Computed values

crystal & symmetry & system & method & refractive index at 589 nm with excitons & expt. \\
\hline
YbKBr3 & No. 221 & - & HSE06+BSE & 1.880 & - \\
MgGeO3 ilmenite & - & - & HSE06+BSE & 1.921 & MgGeO3 (phase not stated): refractive index 1.755 (at 589 nm, middle principal value) \\
ordered Ba0.5Ca0.5SnO3 & No. 123 & - & G0W0+BSE & 2.020 & - \\
NaLuO2 & I41/amd & on the lattice of NaTbO2 & HSE06+BSE & 2.011 & - \\
AlBiO3 & No. 167 & - & HSE06+BSE & 2.736 & - \\
In2ZnGeO6 & No. 146 & uniaxial strain ∥ [0001]: -1.6% & G0W0+BSE & 2.103 & - \\
TiBaO3 & No. 38 & - & G0W0+BSE & 2.415 & refractive index 2.395 (orthorhombic, at 589 nm, least principal value) \\
AlCsS2 & No. 15 & - & G0W0+BSE & 1.909 & - \\